First-principles data

* the reaction Ru(hfac)2(CO)2* → Ru(hfac)(CO)2* + hfac* on Ru(0001) precovered with 5.0 H per nm², 1.59 nm² cell, hfac: hexafluoroacetylacetonate: optB88-vdW//rev-vdW-DF2 (remark: the same calculation in rev-vdW-DF2 missed its lab check on clean surfaces' barriers; the search may have missed a lower arrangement of the layer; the clean surface was searched harder than the layer; DFT didn't follow the whole path; the clean surface's value is doubtful; it binds differently on the clean surface) transition-state destabilisation relative to the clean surface, both energies referenced to the gas (positive = less stable) -0.20 eV